DFT results

amorphous Si3N4 with 4.3 NH2 and 4.3 NH per nm², reaction N-H* + HfCl4 → N-HfCl3* + HCl at a full inhibitor layer of phenol (bound by phenol → C6H5O* + H*; 1.7 per nm²), less one molecule per cell,, 1.16 nm² cell
functional: r2SCAN+rVV10
remark: one patch of a glass that a learned potential made; the slab has a lower form
Bader net atomic charge of the reacting N at the saddle point: -1.63 e
Bader net atomic charge of the reacting H at the saddle point: 0.46 e
Bader net atomic charge of the reacting Hf at the saddle point: 2.52 e
Bader net atomic charge of the reacting Cl at the saddle point: -0.76 e

OH-covered m-HfO2(-111) (terminal hydroxyls: 2.3 nm⁻², bridging hydroxyls: 2.3 nm⁻²), reaction [C6H6N]* + HfCl4 → Cl* + [C6H6N]HfCl3 at a full inhibitor layer of aniline (bound by aniline + OH* → C6H6N* + H2O; 4.6 per nm²), A = 1.31 nm² per cell
functional: r2SCAN+rVV10
remark: an unconfirmed saddle
Bader net atomic charge of the reacting N at the saddle point: -1.26 e
Bader net atomic charge of the reacting Cl at the saddle point: -0.72 e